First-principles data

| compound | case | theory | remark | ²H NMR quadrupolar coupling parameter C_Q [MHz] | EFG tensor asymmetry |
|---|---|---|---|---|---|
| amorphous multicomponent oxide with In, Ga and Zn cations in a mole ratio of 1:4:1 | H atom (neighbours Zn at 1.72 Å (which has 4 O), Ga at 1.78 Å (4 O); nearest O at 2.57 and 2.66 Å) at an O vacancy holding two H (charge +2; as one H on metal and a hydroxyl; the missing O was bonded to 1 In, 1 Ga and 1 Zn; nearest metals Ga at 2.1 Å, Zn at 2.2 Å, In at 2.7 Å, Ga at 2.8 Å and Zn at 3.1 Å) | HSE06 on r2SCAN geometries | such values missed their lab check, which had only other elements; a learned potential made the glass | 0.057 | 0.32 |
| amorphous Ga-Zn-O with Ga:Zn = 1:2 | H atom (neighbours Zn at 1.60 Å (which has 3 O), Zn at 1.76 Å (4 O); nearest O at 2.47 and 2.49 Å) at an O vacancy holding one H (charge -1; as H on metal; the missing O was bonded to 1 Ga and 2 Zn; nearest metals Zn at 1.3 Å, Zn at 2.0 Å, Ga at 2.7 Å, Ga at 3.2 Å and Ga at 3.4 Å) | HSE06 on r2SCAN geometries | such values missed their lab check, which had only other elements; a learned potential made the glass; metals trap two of the electrons, and in HSE06 such forms are almost never as stable as charge +1 | 0.051 | 0.87 |